formula  system  functional  remark  binding energy to the wall (positive if they attract) [eV]
Y_Hf–V_O pair at the 180° (010) DW in polar o-phase Hf₀.₅Zr₀.₅O₂ (Pca2_1)  wall retaining the tetragonal pattern and polar-layer alignment, layer-by-layer cation order along [001], q = +1, defect at reduced coordinates (0, 0, 0) and (0.25, -0.25, 0.25) of the nonpolar parent structure, 3-fold oxygen site, 53 Å² of wall per defect  PBEsol on r²SCAN+rVV10 geometries  not checked against measurements; the wall slides freely from some places; the wall is held partway through a step, so it depends on the defects' spacing; uncorrected for its images' field, which can attract the wall  0.449